formula, system, method, remark, result
aqueous wet-etch step in which two HF together break the Si-O bond of the SiO2 model Si(OSiH3)(OH)F-OSiH3, "3 extra explicit H2O, [preassociated etchant] = 1 M, associative mechanism", ωB97M-V/SMD//B3LYP-D4, this method missed its lab check, "Gibbs free energy of association of the separated reactants into the reactant complex at 25 °C 23.2 kJ/mol; free energy of the Si–F bond-forming transition state TS1 relative to the isolated reactants at 25 °C 47.6 kJ/mol; Gibbs energy change from the separated reactants to the first intermediate (adduct) at 25 °C 29.4 kJ/mol; ΔG(TS2, 3 H transfers) vs. separated reactants at 25 °C 40.6 kJ/mol; Gibbs free energy change from the separated reactants to the second intermediate, an adduct, at 25 °C 35.1 kJ/mol; TS3 free energy vs. free reactants (Si-O bond rupture, 25 °C) 42.5 kJ/mol"
amorphous oxide of In and Ga in the atomic ratio 2:1, "O atom (bonded to 3 In and 1 Ga; 3.59 Å from the defect) at an O vacancy (charge +2; the missing O was bonded to 4 In; nearest metals In at 2.2 Å, In at 2.3 Å, In at 2.3 Å, In at 2.5 Å and In at 3.6 Å)", HSE06 on r²SCAN geometries, such values missed their lab check; a learned potential made the glass, C_Q(¹⁷O) 1.68 MHz